Computed values

Compound & Space group & System & Functional & Remark & Result \\
\hline
wurtzite aluminium nitride & - & Li–Ca defect pair (Li_Al–Ca_Al), charge -2, spin 1/2, about Cs symmetry, nucleus: Al with 4 N at 1.83 to 1.90 Å, 1.83 Å from the atom with the most spin, mean of 2 alike & PBEsol on HSE06 geometries & - & quadrupole coupling eQVzz/h of ²⁷Al -4.37 MHz; net spin on the atom (in its Voronoi cell) 0.001 electrons \\
zinc-blende gallium(III) arsenide & F4̄3m & H–As defect pair (Hᵢ–As_Ga), charge +1, C3v symmetry, atom: the defect's H, with 1 As as neighbours & r²SCAN & - & single-atom (Einstein) wavenumber (stiffest axis, with all other atoms held) 2095 cm-1; single-atom (Einstein) wavenumber (middle axis, with all other atoms held) 729 cm-1; single-atom (Einstein) wavenumber (softest axis, with all other atoms held) 728 cm-1 \\
reaction N2H4* → 2 NH2* on Ru(0001) precovered with 3.1 Me-amd per nm² & - & 1.59 nm² cell, Me-amd: N,N'-dimethylacetamidinate & RPBE//rev-vdW-DF2 & the reactant is unbound in this method, so this means little & activation barrier from the adsorbed reactant 0.63 eV \\
Rh(100) slab with adsorbed atomic Al & - & - & RPBE//rev-vdW-DF2 & the same calculation in rev-vdW-DF2 missed its lab check & formation energy (against Al(s)) -1.43 eV \\